Interstitial Na (Na_i) in tetragonal molybdenum nitride Mo2N in I4_1/amd was studied in PBEsol on r²SCAN geometries (remark: not checked against measurements; the host's order may not be its lowest; the perfect host can distort, which makes this less sure), where its Na defect formation energy (reference: elemental bulk Na) equals 6.65 eV.
Within RPBE//rev-vdW-DF2, an adlayer of Me-amd on Co/Si-terminated CoSi2(110) (1.62 nm² cell, Me-amd: N,N'-dimethylacetamidinate) (remark: not checked against measurements; a forced packing, past saturation) is found to have an adlayer formation energy per adsorbate at 4.3 nm⁻², from CH4(g), NH3(g) and H2(g) of 6.76 eV and an adlayer formation energy per adsorbate at 4.9 nm⁻², from CH4(g), NH3(g) and H2(g) of 7.50 eV.
the short-circuited Rh/o-Hf0.5Zr0.5O2/Rh heterostructure (polar Pca2_1 phase, all layers (111)-oriented) (10 cation planes thick, ordered alloy, fcc Rh strained to fit the film, abrupt single-domain model, polarization counted from cubic fluorite, planes counted from the interface that the polarization points away from) was studied in r²SCAN+rVV10 (remark: not checked against measurements), where its layer-resolved density of states at EF for cation layer 1 equals 0.050 per eV per cation, its layer-resolved density of states at EF for cation layer 2 equals 0.0029 per eV per cation, its layer-resolved density of states at EF for cation layer 3 equals 0.00013 per eV per cation, its layer-resolved density of states at EF for cation layer 4 equals 8e-06 per eV per cation, its layer-resolved density of states at EF for cation layer 5 equals 4.7e-07 per eV per cation and its layer-resolved density of states at EF for cation layer 6 equals 5.3e-07 per eV per cation.
The reaction Al-O + H2 → Al-H + H-O of one molecule with one Al-O bond in a-LaAlO3 (at one 1.76 Å bond picked for a low transition state, with the attacked Al bonded to 4 O, and the leaving O to 1 Al and 3 La at angles of 84°, 123° and 131° to the bond) was studied in transition-state theory on r²SCAN+rVV10 (remark: not checked against measurements; a learned potential made the glass; other bonds change too; the search is unsure in glasses with a metal; includes the molecule's move from another atom, where it may react more easily; the attacked bond doesn't fully break; a higher saddle may lie on the way; no tunnelling or back reaction), where its log10 rate coefficient (s⁻¹, molecule already at the bond, 400 °C) equals 6.4 and its log10 rate coefficient (s⁻¹, molecule already at the bond, 900 °C) equals 8.8.
Al on Si's site next to Ga on Si's site in alpha-quartz SiO2 in P3221 (charge -1, spin 1/2, about C1 symmetry, nucleus: Al with 4 O at 1.70 to 1.82 Å, part of the defect, 1.82 Å from the atom with the most spin) was studied in PBEsol on HSE06 geometries (remark: the isotropic part lacks core polarization), where its ²⁷Al Fermi contact coupling A_iso equals -25.9 MHz and its ²⁷Al dipolar hyperfine coupling b (A∥ = a_iso + 2b) equals 0.88 MHz.
C on O's site next to F on O's site in monoclinic ZrO2 in P21/c (charge 0, spin 1/2, on the O site with 4 Zr at a mean 2.21 Å and the O site with 3 Zr at a mean 2.09 Å, about C1 symmetry, nucleus: Zr with 5 O at 2.09 to 2.17 Å, 1 F at 2.22 Å and 1 C at 2.24 Å, 2.24 Å from the atom with the most spin) was studied in r²SCAN on HSE06 geometries (remark: this charge is never the stable one; the isotropic part lacks core polarization; in a test radical the isotropic part was over 25% off the all-electron value), where its anisotropic component (A∥ − A_iso)/2 of the ⁹¹Zr hyperfine tensor equals -12.1 MHz.
Within r²SCAN ΔSCF on r²SCAN+rVV10 geometries, a Hf atom (bonded to 4 N, and to 2 O of the surface) of intact adsorbed Hf(NMe2)4 on hydroxylated (0001) slab of wurtzite ZnO (bridging OH: 5.6 nm⁻²) (coverage 0.92 per nm²) (remark: not checked against measurements; the slab has an unscreened polarization field; a bond of the surface opens; less sure for a transition metal in a compound) is found to have a Hf 4f7/2 chemical shift ΔEB relative to Hf with 4 N nearest neighbours in Hf(NMe2)4 vapour of -1.64 eV, a Hf 4f7/2 ΔBE (initial state) relative to Hf bonded to 4 N in gaseous tetrakis(dimethylamino)hafnium of -0.66 eV and a hafnium 4f7/2 core-level shift, final-state component, relative to Hf bonded to 4 N in gaseous TDMAH of -0.98 eV.
Within r2SCAN, an O atom (bonded to 3 In; 2.69 Å from the defect) at interstitial H (charge -1; as H on metal; nearest metals Zn at 1.7 Å, In at 2.2 Å, In at 2.4 Å, Zn at 3.1 Å and In at 3.1 Å) in amorphous In-Zn oxide (In:Zn = 5:1) (remark: such values missed their lab check; a learned potential made the glass; usually not the lowest form at this charge; includes a lasting rearrangement of the glass) is found to have a ¹⁷O quadrupole coupling constant (C_Q) of 5.41 MHz and an asymmetry parameter η of the electric field gradient tensor of 0.26.
Within r²SCAN ΔSCF on r²SCAN+rVV10 geometries, a surface Hf atom (bonded to 5 O, and to C of the adsorbate; 1.6 Å below the adsorbate-free surface's top heavy atom) beside intact adsorbed C2H2 on hydroxylated monoclinic HfO2(-111), with 2.3 terminal OH and 2.3 bridging OH per nm² (coverage 0.76 per nm²) (remark: its lab check passed, but had no case like this; its calibration, in a metal, may not carry over; a bond of the surface opens; less sure for a transition metal in a compound) is found to have a BE(Hf 4f7/2) relative to E_vac of the surface prior to adsorption (single-line experimental calibration) of 21.10 eV.
Interstitial Mg (Mg_i) in wurtzite AlN in P6_3mc (neutral, 1e20 defects/cm³) was studied in HSE06 (partly with r²SCAN force constants) + T-matrix and Boltzmann transport (remark: the same calculation in r2SCAN missed its lab check), where its κL (⊥ c, 300 K) equals 127 W/m·K and its lattice thermal conductivity along the c axis at 300 K equals 113 W/m·K.
Within PBEsol, the band of the rock of CH3 bonded to Ga (mixed with the rock of CH3 bonded to Al; 2 modes per cell) at the reacting site before the step AlMe2* → AlMe* + Me* (earlier: AlMe3 monomer dissociates at its bond to Me) on bare a-InGaZnO4 (amorphous InGaZnO4) surface (1.2 nm² cell) (remark: not checked against measurements; one small patch, and a learned potential made the glass) is found to have an IR intensity per cell with the field normal to the surface of 2.1 km/mol.
Within r²SCAN ΔSCF on r²SCAN+rVV10 geometries, a C atom (bonded to 3 H and C) of intact adsorbed Si(nPr)(OMe)3 on clean TiN(100) (coverage 0.56 per nm²) (remark: its lab check passed, but had no case like this; the hole is probably overscreened in this small cell) is found to have a C 1s core-level binding energy relative to EF (calibrated against one experimental peak) of 286.28 eV.
Within DD-RSH-CAM, interstitial P (P_i) in orthorhombic Si2CN4 in Aea2 (remark: a lower state may be missing; a further charge may be stable; this method missed its lab check) is found to have a most positive stable charge state of 3 e.
Ca on Ga's site next to a vacancy of N in wurtzite GaN in P63mc (charge +1, spin 1/2, about Cs symmetry, nucleus: Ga with 4 N at 1.93 to 1.99 Å, 3.04 Å from the atom with the most spin, mean of 2 alike) was studied in HSE06 (remark: rough, as it's sensitive to the k-mesh; the isotropic part lacks core polarization), where its smallest-magnitude principal value of the ⁶⁹Ga hyperfine tensor equals 27.7 MHz, its ⁶⁹Ga principal hyperfine coupling constant (second largest in magnitude) equals 28.0 MHz and its ⁶⁹Ga A-tensor eigenvalue of largest magnitude equals 33.0 MHz.
Within r²SCAN+rVV10, Y(Hf) substitutional point defect at the 180° domain wall with (010) wall plane in FE orthorhombic Pca2_1 HfO2 (with the tetragonal pattern kept and the polar layers in register, at +1% biaxial strain across the polar axis, charge -1, defect at (0, 0, 0) of the non-polar parent's cell, one defect per 53 Å² of wall) (remark: not checked against measurements; uncorrected for its images' field, which can attract the wall) is found to have an Eb to the domain wall (positive if attractive) of 0.017 eV and an absolute value of the defect energy difference between the two domains of 0.000 eV.
Within r²SCAN with HSE06 band edges, Bi on Al's site in GaAl7N8 in Cm (an ordered alloy, on the 4b site with 4 N neighbours at a mean 1.89 Å) (remark: such peaks were too low in GaN) is found to have a luminescence peak if a centre of charge +1 captures an electron radiatively of 2.02 eV.
The reaction H2O → OH* + H* (dissociative adsorption) on Pd(111) clean surface (1.05 nm² cell) was studied in transition-state theory on rev-vdW-DF2//r²SCAN+rVV10 (remark: r2SCAN+rVV10 missed its lab check on barriers; its electronic state is in doubt), where its log10 of the rate coefficient in s⁻¹ for crossing the barrier out of the adsorbed state at 300 °C equals 3.9 and its log10 of the rate coefficient in s⁻¹ for crossing the barrier out of the adsorbed state at 400 °C equals 5.1.
Within r²SCAN+rVV10, an orthorhombic (Pca2_1) Hf0.5Zr0.5O2(001) ferroelectric capacitor with W(110) electrodes at zero bias (8 cation planes thick, ordered alloy, bcc W strained to fit the film, single domain, polarization counted from cubic fluorite, with Ga in place of all the outermost cations and 1/2 O removed for each outermost cation at its top interface, polarized away from the top interface, planes counted from the interface that the polarization points away from) (remark: not checked against measurements; an interface reacted) is found to have a layer-resolved density of states at EF for cation layer 1 of 0.056 per eV per cation, a layer-resolved density of states at EF for cation layer 2 of 0.0063 per eV per cation, a layer-resolved density of states at EF for cation layer 3 of 0.00052 per eV per cation, a layer-resolved density of states at EF for cation layer 4 of 4e-05 per eV per cation, a layer-resolved density of states at EF for cation layer 5 of 5.4e-05 per eV per cation and a layer-resolved density of states at EF for cation layer 6 of 0.00067 per eV per cation.
COOH on Ru(10-15) with 1.2 DMBD nm⁻² preadsorbed (1.69 nm² cell, dmbd: 2,3-dimethylbutadiene) was studied in RPBE//rev-vdW-DF2 (remark: the same calculation in rev-vdW-DF2 missed its lab check on clean surfaces), where its formation energy referenced to gas-phase H2O, CH4 and H2 equals 1.53 eV.
As on Si's site near the interface of SiO2 on the polar faces of 4H-SiC (2.5 Å into the amorphous SiO2 from interface 2, the C face, (000-1), of 4H-SiC against SiO2, at a site bonded to 1 C + 3 O, Fermi level at the VBM of 4H-SiC, against grey As and Si) was studied in HISS (remark: one site in one model; not checked against measurements), where its formation energy (q = 0) equals 5.71 eV and its formation energy (q = -1) equals 8.40 eV.
NH2 adsorbed on the hydroxylated (0001) surface of α-Al2O3 carrying 5.1 terminal and 5.1 bridging OH per nm² (coverage 0.73 per nm², intact) was studied in r²SCAN+rVV10 (remark: at best metastable, as a reacted form is lower in r2SCAN+rVV10; a bond of the surface opens), where its shortest bond from adsorbate N to surface Al equals 2.03 Å, its shortest hydrogen bond donated by the adsorbate's N-H group, H···O distance equals 2.06 Å and its largest change in d(N–H) from the free to the adsorbed molecule equals 0.009 Å.
Within ωB97M-V/SMD//B3LYP-D4, [Si(O)(OSiH3)3]⁻ + HF → [Si(O)F(OSiH3)2]⁻ + SiH3(OH) (in water) (undissociated molecules at 1 mol/L in pure water, no explicit solvent) (remark: checked against only a few measurements; the continuum hydrates HF too weakly; continuum solvation is poor at so high a charge) is found to have a ΔG at 25 °C of -36.9 kJ mol⁻¹ and a change in electronic energy on reaction of -31.2 kJ mol⁻¹.
Within B3LYP-D4/C-PCM, the 2nd TS of Zr-O scission in ZrO2 wet etching (etchant H3PO4, water solvent, cluster model Zr(OH)F2-OZr(OH)3) (3 further explicit waters, etchant at 1 mol/L, a path on which the metal first binds the new group; at this point: H transfer) is found to have a Zr(central)–O(leaving) bond length of 2.068 Å and an imaginary frequency magnitude of 928 cm^-1.
Within rev-vdW-DF2, CH3CH2CH on the Si-terminated (110) surface of Mo5Si3 (remark: this method missed its lab check) is found to have an E_form using CH4 gas and H2 gas as references of 1.72 eV.
A Ga atom (bonded to 4 O; 3.20 Å from the defect) at an O vacancy holding one H (charge -1; as H on metal; the missing O was bonded to 3 In and 1 Ga; nearest metals Ga at 1.7 Å, In at 1.9 Å, In at 2.4 Å, In at 2.5 Å and In at 3.6 Å) in amorphous In-Ga oxide (In:Ga = 3:1) was studied in r2SCAN (remark: not checked against measurements; a learned potential made the glass; it may ionize in a larger cell; metals trap two of the electrons, and in HSE06 such forms are almost never as stable as charge +1; without the cell's charged background, about 0.2 eV higher per unit of positive charge; with the core hole its sign may differ), where its initial-state Ga 1s core-level binding energy shift relative to the Ga average in the defect-free film equals 0.33 eV and its Ga 1s BE shift (initial state only, same atom, defective minus pristine) equals -0.28 eV.
tetragonal (P42/nmc) ZrO2 with La on 3.12% of the cation sites, Sc on 3.12% of the cation sites and compensating vacancies on 1.56% of the O sites (stress-free, one quasi-random Zr30LaScO63 cell) was studied in r²SCAN+rVV10, where its crystallographic density equals 6.024 g cm⁻³ and its effective polar optical phonon frequency equals 212 cm^-1.
Within harmonic transition-state theory on r²SCAN+rVV10//rev-vdW-DF2, the reaction HCHO* → HCO* + H* on Mo(110) precovered with 2.9 (CH3)3CN per nm² (1.75 nm² cell) (remark: the same calculation in rev-vdW-DF2 missed its lab check on clean surfaces' barriers) is found to have a decadic logarithm of the forward rate coefficient in s⁻¹ at 200 °C of 10.4, a decadic logarithm of the forward rate coefficient in s⁻¹ at 300 °C of 10.9, a decadic logarithm of the forward rate coefficient in s⁻¹ at 400 °C of 11.3 and a log10(k_rev/s⁻¹) at 300 °C, per site at unit coverages of 6.2.
the aqueous cleavage of the Ti-N bond of Ti(OH)3-NHTi(OH)3 (a cluster model of the oxidised surface of a nitride of Ti) by two HF (3 further explicit waters, etchant at 1 mol/L, its parts already together, a path on which the metal first binds the new group) was studied in ωB97M-V/C-PCM//B3LYP-D4 (remark: this method missed its lab check; the change with temperature is unreliable; the metal has fewer neighbors than in many solids, so may react far more easily than its film; the metal may hold too few waters; ωB97M-V's barriers on metals are below measured ones; forms with a further bridge, which can be much lower, were left out), where its base-10 logarithm of the per-bond Eyring rate in s⁻¹ at 80 °C and a pre-associated etchant concentration of 1 mol L⁻¹ equals 8.9.
A free-standing 1.59 nm diameter [0001] nanowire of WC in P-6m2 (54 atoms per repeat, as W27C27, 300 K, current along the wire) was studied in PBEsol on rescaled r²SCAN geometries (remark: not checked against measurements; functionals differ widely on its moments), where its conductance in the ballistic limit (Fermi energy shifted by -0.2 eV) equals 20.9 G₀, its conductance in the ballistic limit (Fermi energy shifted by -0.1 eV) equals 20.4 G₀, its conductance in the ballistic limit (Fermi energy shifted by +0.1 eV) equals 18.9 G₀ and its conductance in the ballistic limit (Fermi energy shifted by +0.2 eV) equals 19.9 G₀.
A Ga atom (neighbours O at 1.86, 1.86 and 1.88 Å; nearest metal Ga at 2.82 Å; 1.63 Å from the defect) with the most spin in its sphere at an O vacancy with one H 2.3 Å away (charge 0; as H on metal; the missing O was bonded to 2 Ga and 1 Zn; the metals nearest to the vacant site are Ga at 1.6 Å, Zn at 2.6 Å, Ga at 2.9 Å, Zn at 3.4 Å and Ga at 3.4 Å) in amorphous In-Ga-Zn oxide (In:Ga:Zn = 2:3:1) was studied in LAK on r²SCAN geometries (remark: not checked against measurements; a learned potential made the glass; the isotropic part lacks core polarization; this form is never the stable one in HSE06), where its A_iso(⁶⁹Ga) equals 3523 MHz, its principal value of A(⁶⁹Ga) with the smallest magnitude equals 3438 MHz, its principal ⁶⁹Ga hyperfine coupling constant of intermediate magnitude equals 3441 MHz and its principal ⁶⁹Ga HFCC (largest in magnitude) equals 3691 MHz.
Within r2SCAN, Ag at the Σ3 (112)[1-10] symmetric tilt grain boundary in fcc Ir (one solute atom per 0.72 nm²) (remark: not checked against measurements) is found to have a FS segregation energy with the solute in its most stable site on either fracture surface, substitutional site in bulk Ir as zero (negative = bound) of -2.06 eV.
Within rev-vdW-DF2, NH3 on the methylcyclopentadienyl-modified Rh(111) slab (initial MeCp surface density 1.9 per nm²) (1.57 nm² cell) is found to have a Bader net charge Q_ads of 0.15 e, an adsorbate-induced work function change of -0.27 eV and a highest harmonic wavenumber of the adsorbate of 3430 cm^-1.